Crystal	Symmetry	Functional	Magnetic moment [μB per atom]
BiScSe3	R3m, rhombohedral	vdW-DF-cx	0.00
K2NiF4-type Ba2ZrO4	-	r2SCAN meta-GGA	0.00